With r²SCAN, we obtain for a NiCu₅(010) slab [#12] (film thickness 3.6 Å) (remark: doubtful) an electronic density of states near the Fermi level (within about 0.2 eV) of 0.406 states/eV per atom.
With PET-OMat-S+D3(BJ) (machine-learned potential), we obtain for the (11-20) surface of wurtzite AlN [P63mc] (11.0 Å film) a specific surface energy of 2.73 J/m².
With r²SCAN, we obtain for the (001) surface of GeSiO4 [C2] (19.0 Å film) an EA of 4.76 eV.
Calculations on Y3In2Al3N8 [Cm] with PET-OMAD-S (machine-learned potential) yield an isotropic shear modulus μ (Hill approximation) of 91.53 GPa and an aggregate Young's modulus Y (VRH) of 231.1 GPa.
Calculations on IrPt [#12] with PBE yield a V/N of 15.1 Å^3/atom.
Calculations on a HfWO₄(010) slab [#65] (film thickness 13.9 Å) with PBEsol yield a work function of 3.62 eV.
With GFN1-xTB (tight binding), we obtain for Ga₄AsP₃ [#215] an isotropic shear modulus μ (Hill approximation) of 36.07 GPa, an aggregate Young's modulus Y (VRH) of 91.60 GPa, a ΔE_mix vs. F-43m GaP and F-43m GaAs of -15.86 meV/atom, a VRH Poisson's ratio of 0.270, a Vickers hardness (empirical model) of 5.447 GPa and a speed of sound (longitudinal, polycrystalline) of 5.306 km/s.
With WC, we obtain for a 2D sheet of Fe₄S₂TeSe (remark: doubtful) an electronic density of states near the Fermi level (within about 0.4 eV) of 0.711 states/eV per atom.
Calculations on a sheet of Cd2ZnCl6 [C2/m] (1 layer) with PBE+D3(BJ) yield a VBM depth below vacuum of 7.91 eV.
Calculations on Sb on the Si site in ZnSiO₃ [#155] (site fraction 1/8) with PBE+D3(BJ) yield a net spin magnetic moment per cell of 0.985 μB and a highest spin moment of any atom of 0.479 μB.
With LDA, we obtain for the (110) surface of SrSi2 [I41/amd] (4.6 Å film) an average nearest-neighbor distance of 2.579 Å, a film thickness t from the outermost nuclear positions of 3.318 Å and a smallest interatomic separation of 2.283 Å.
Calculations on the (100) surface of PdNiGe2 [Pmn21] (5.3 Å film) with PBEsol yield a work function of 4.43 eV.
Calculations on InGa₂AlAs₃N [#8] with PBEsol yield a V/N of 20.5 Å^3/atom.
With PBEsol, we obtain for Al₅GaN₆ [#157] a V/N of 10.6 Å^3/atom.
With LDA, we obtain for a sheet of Sb4SSe2Te3 [Cm] (3 layers) (remark: doubtful) an EA of 5.17 eV.
With PET-OMAD-S (machine-learned potential), we obtain for Sn on the Al site (next to 11 Al, 2 Cu and 2 Ir) in IrPtCu₂Al₈ [#21] (site fraction 1/24) a substitution energy of 0.54 eV.